Simulation summary

* AgCNSe [Pnnm]: HSE06 hybrid DFT formation energy per atom 0.25 eV atom⁻¹
* tetragonal Co4Cu [I4/m]: GGA-PBEsol formation energy per atom 0.09 eV atom⁻¹
* orthorhombic NbNiSi [Imma]: RPA@r²SCAN formation energy per atom -0.62 eV atom⁻¹
* triclinic InGa3PAs2Sb [P1]: r2SCAN meta-GGA formation energy per atom -0.36 eV atom⁻¹
* trigonal SnVMoS6 [P3m1]: DFT-LDA (remark: doubtful: it includes the strain energy of another functional's geometry) formation energy per atom -0.67 eV atom⁻¹
* cubic NbNi5 [F-43m]: SCAN (remark: doubtful: it includes the strain energy of another functional's geometry) formation energy per atom -0.18 eV atom⁻¹
* orthorhombic ordered Hf1.5Ti0.5Cu [Amm2]: rVV10 (remark: doubtful: it includes the strain energy of another functional's geometry) formation energy per atom -0.12 eV atom⁻¹
* Ru3Cu2Si5 [R-3m]: GGA-PBEsol formation energy per atom -0.24 eV atom⁻¹
* rhombohedral VHg [R-3m]: AM05 (remark: not the ground state) formation energy per atom 0.46 eV atom⁻¹
* BeCd5Te6 [P3m1]: GGA-PBEsol formation energy per atom -0.33 eV atom⁻¹
* triclinic KRb3Li4Te4 [P-1]: r²SCAN+rVV10+SOC (remark: doubtful: it includes the strain energy of another functional's geometry) formation energy per atom -1.25 eV atom⁻¹
* trigonal In6P3AsSb2 [P3m1]: WC (remark: doubtful: it includes the strain energy of another functional's geometry) formation energy per atom -0.12 eV atom⁻¹
* orthorhombic Ba2PtCu [Amm2]: GGA-PBEsol formation energy per atom -0.38 eV atom⁻¹
* orthorhombic Ta3C2 [Cmcm]: optPBE-vdW (remark: doubtful: it includes the strain energy of another functional's geometry) formation energy per atom -0.48 eV atom⁻¹
* MoCoGe [Pnma]: GGA-PBEsol formation energy per atom -0.22 eV atom⁻¹
* Na2InAlTe4 [I-4]: WC formation energy per atom -0.60 eV atom⁻¹
* La4ScSbSe2 [P2/m]: GGA-PBEsol formation energy per atom -1.07 eV atom⁻¹
* orthorhombic VSTe [I212121]: revTPSS (remark: doubtful: it includes the strain energy of another functional's geometry) formation energy per atom -0.22 eV atom⁻¹
* triclinic C8H6N2O2Te4 [P-1]: GGA-PBEsol (remark: doubtful: it includes the strain energy of another functional's geometry) formation energy per atom 0.03 eV atom⁻¹
* RbLi3Ga4H4 [Pm]: GGA-PBEsol formation energy per atom -0.19 eV atom⁻¹
* V5IrSi2 [P-4m2]: DFT-LDA (remark: doubtful: it includes the strain energy of another functional's geometry) formation energy per atom -0.63 eV atom⁻¹
* Co2Al2Ge [P-3m1]: PET-OMat-S (machine-learned potential) formation energy per atom -0.42 eV atom⁻¹
* tetragonal PdNiAu6 [I4/mmm]: r2SCAN meta-GGA formation energy per atom 0.01 eV atom⁻¹
* CoGa2 [P4/mmm]: SCAN (remark: doubtful: it includes the strain energy of another functional's geometry) formation energy per atom -0.27 eV atom⁻¹